compound  case  functional  remark  highest harmonic wavenumber of the defect with the host atoms frozen [cm^-1]  net atomic charge of that Cl from Bader analysis [e]
Cl occupying the oxygen site in underdense a-InGaZnO₄ (ρ = 4.75 g cm⁻³)  charge -1, as a chloride ion, with two electrons trapped near it, with Cl bonded to Zn at 2.31 Å, Ga at 2.66 Å  r2SCAN meta-GGA  a learned potential made the glass; in a larger cell the conduction band may take its electrons  226  -0.66